rev-vdW-DF2 predicts that PtF6 adsorbed on Si-terminated PtSi(011) (axes b < a < c) with 17.7 Pt per nm² adsorbed beforehand (slab cell with a surface area of 1.58 nm²) has a shortest adsorbate-to-substrate F–Pt bond distance of 2.18 angstrom and a maximum Pt-F bond length within the adsorbate of 2.03 angstrom.